Computed values

| Formula | System | Theory | Remark | Result |
|---|---|---|---|---|
| an O vacancy in amorphous In-Ga oxide (In:Ga = 1:1) | mean over O sites bonded to 3 Ga | DFT-r2SCAN | a learned potential made the glass; not checked against measurements | energy relative to the average O site (charge +2) 0.16 eV |
| low-density a-InGaZnO<sub>4</sub> containing one V_O, ρ = 5.53 g cm⁻³ | O bonded to In ×1, Ga ×2 and Zn ×1, mean of such sites | DFT-r2SCAN | a learned potential made the glass; not checked against measurements | energy relative to the average O site (charge +2) -0.11 eV |
| an O vacancy in amorphous In-Zn oxide (In:Zn = 1:3) | mean over O sites bonded to 2 In + 1 Zn | DFT-r2SCAN | a learned potential made the glass; not checked against measurements | energy relative to the average O site (charge +2) -0.06 eV |
| interstitial H in amorphous Ga-Zn-O with an Ga/Zn atomic ratio of 1/1 | averaged over O sites with 1 Ga + 3 Zn neighbours | DFT-r2SCAN | a learned potential made the glass; not checked against measurements | energy relative to the average O site (charge +1) 0.06 eV |
| interstitial H in amorphous In-Ga-O with an In/Ga atomic ratio of 1/2 | averaged over O sites with 3 In + 1 Ga neighbours | DFT-r2SCAN | a learned potential made the glass; not checked against measurements | energy relative to the average O site (charge +1) 0.15 eV |
| interstitial H in amorphous In-Ga-Zn oxide (In:Ga:Zn = 1:1:4) | mean over O sites bonded to 2 In + 2 Zn | DFT-r2SCAN | a learned potential made the glass; not checked against measurements | energy relative to the average O site (charge +1) 0.00 eV |
| H_i defect in amorphous In-Ga-Zn oxide, cation ratio In:Ga:Zn = 3:1:1 | averaged over O sites with 1 In + 2 Ga neighbours | DFT-r2SCAN | a learned potential made the glass; not checked against measurements | energy relative to the average O site (charge +1) -0.07 eV |
| H_i defect in amorphous In-Ga-Zn oxide, cation ratio In:Ga:Zn = 1:1:2 | averaged over O sites with 1 In + 2 Ga neighbours | DFT-r2SCAN | a learned potential made the glass; not checked against measurements | energy relative to the average O site (charge +1) 0.16 eV |
| interstitial H in amorphous In-Ga-Zn oxide (In:Ga:Zn = 2:1:1) | mean over O sites bonded to 2 In + 2 Ga | DFT-r2SCAN | a learned potential made the glass; not checked against measurements | energy relative to the average O site (charge +1) 0.32 eV |
| H_i defect in amorphous In-Ga-Zn oxide, cation ratio In:Ga:Zn = 3:1:2 | averaged over O sites with 2 In + 1 Ga neighbours | DFT-r2SCAN | a learned potential made the glass; not checked against measurements | energy relative to the average O site (charge +1) -0.02 eV |
| oxygen vacancy in amorphous indium–gallium–zinc oxide (In:Ga:Zn atomic ratio 5:1:6) | averaged over O sites with 2 In + 1 Zn neighbours | DFT-r2SCAN | a learned potential made the glass; not checked against measurements | energy relative to the average O site (charge +2) -0.04 eV |
| oxygen vacancy in amorphous indium–gallium–zinc oxide (In:Ga:Zn atomic ratio 1:3:6) | averaged over O sites coordinated by 4 Zn | DFT-r2SCAN | a learned potential made the glass; not checked against measurements | energy relative to the average O site (charge +2) -0.11 eV |
| O vacancy in amorphous Ga–Zn–O with a cation ratio Ga:Zn of 1:5 | averaged over O sites coordinated by 3 Zn | DFT-r2SCAN | a learned potential made the glass; not checked against measurements | energy relative to the average O site (charge +2) -0.50 eV |
| oxygen vacancy in amorphous indium–gallium–zinc oxide (In:Ga:Zn atomic ratio 1:2:1) | O bonded to In ×1, Ga ×1 and Zn ×2, mean of such sites | DFT-r2SCAN | a learned potential made the glass; not checked against measurements | energy relative to the average O site (charge +2) -0.14 eV |
| interstitial H in amorphous In-Ga-Zn oxide (In:Ga:Zn = 4:2:3) | mean over O sites bonded to 1 In + 2 Ga + 1 Zn | DFT-r2SCAN | a learned potential made the glass; not checked against measurements | energy relative to the average O site (charge +1) 0.21 eV |
| oxygen vacancy in amorphous indium–gallium–zinc oxide (In:Ga:Zn atomic ratio 1:3:2) | averaged over O sites with 2 In + 2 Zn neighbours | DFT-r2SCAN | a learned potential made the glass; not checked against measurements | energy relative to the average O site (charge +2) -0.39 eV |